Simulation summary

InGa2NAs2 (P3m1, No. 156), neutral interstitial O (O_i), 24-atom cell | PBE | calculated gap between filled and empty levels 0.039 eV
half-Heusler ScNiSb | SevenNet-0+D3(BJ) (machine-learned potential) | volume 18.3 Å³/atom
MoSSe (P-6m2), Te substituting for S, 1 in 8 | PET-OMAD-S+D3(BJ) (machine-learned potential) | substitution energy 1.33 eV
WNbS2Se2 (P3m1, No. 156), N substituting for Se (N_Se) (next to 3 Nb), 1 in 8 | r²SCAN (remark: doubtful: it includes the strain energy of another functional's geometry) | substitution energy 0.90 eV
PdNiGeSi (Pm), neutral Ge-on-Pd antisite (site 1 of 2), 32-atom cell | PBEsol | density of states within about 0.4 eV of the Fermi level 0.332 states/eV per atom
ordered AlP0.6As0.4(11-20) surface (R3m, No. 160), 3.9 Å film | PBEsol | calculated smallest direct gap 2.161 eV
WTiC2 (R-3m), (10-10) surface, 3.5 Å film | LDA | density of states within about 0.2 eV of the Fermi level 0.554 states/eV per atom
K2AgAs (Cmcm, No. 63) | PBEsol (remark: doubtful: it includes the strain energy of another functional's geometry) | formation energy -0.37 eV/atom
AlAs, (110) film, about 10 Å thick, with Sb for the outermost As | PBEsol | electron affinity 4.55 eV
Sr2CuO4 (I4/mmm, No. 139), N substituting for O (N_O) (next to 1 Cu), 1 in 20 | AM05 | density of states within about 0.4 eV of the Fermi level 0.480 states/eV per atom
SnSi2 (C2/m, No. 12) | PBEsol | density of states within about 0.4 eV of the Fermi level 0.156 states/eV per atom
PbCdSe2 (Pmn2_1, No. 31) | PBEsol | formation energy -0.46 eV/atom
InGaAl2N4 (I-4, No. 82), Sn substituting for Al (Sn_Al) (site 2 of 2), 1 in 8 | PBE | lattice constant a 4.661 Å | lattice constant c 9.219 Å | mean distance from the doped site to its 4 nearest neighbours 2.111 Å | change in volume per atom 3.442 %
RuGe2(111) surface (Fm-3m, No. 225), 16.9 Å film | PBEsol | mean distance to the nearest neighbour 2.513 Å | distance between the film's outermost nuclei 14.94 Å | shortest distance between two atoms 2.490 Å
4H-SiC(10-10) surface (P6_3mc, No. 186), 10.7 Å film, hydrogen-capped | PBE+D3(BJ) | ionization energy 5.00 eV
wurtzite ZnS(10-10) surface (P6_3mc, No. 186), 13.1 Å film | r²SCAN (remark: doubtful: it includes the strain energy of another functional's geometry) | surface energy 0.50 J/m2